{"formula": "Ag2 Br4 Zn1", "sg": "No. 82", "case": "same cell size and shape as Ag₂ZnCl₄", "xc": "r²SCAN", "mean distance to the nearest neighbour [Å]": 2.454, "mean distance from the Br site to its 3 nearest neighbours [Å]": 2.553}
{"formula": "Ti2 Zn1", "sg": "No. 194", "case": "same cell size and shape as Ti₂Al", "xc": "r²SCAN", "mean distance to the nearest neighbour [Å]": 2.669, "mean distance from the Zn site to its 11 nearest neighbours [Å]": 2.834}
{"formula": "O1 Ti3", "sg": "No. 167", "case": "same cell size and shape as Zr₃O", "xc": "r²SCAN", "mean distance to the nearest neighbour [Å]": 2.222, "mean distance from the Ti site to its 2 nearest neighbours [Å]": 2.222}
{"formula": "Al2 Ga1 Ir6 Zn3", "sg": "No. 71", "case": "applied [001]–[010] shear of +3.6%", "xc": "r²SCAN", "mean distance to the nearest neighbour [Å]": 2.549, "shortest distance from Zn to its first shell of neighbours [Å]": 2.546, "longest distance from Zn to its first shell of neighbours [Å]": 2.656}